{"compound": "scission of surface-bound CH₃N(C)CHC into surface-bound CH₃NC and CHC on Ni(111)", "method": "rev-vdW-DF2", "remark": "this method missed its lab check", "activation barrier relative to the adsorbed reactant [eV]": 1.16}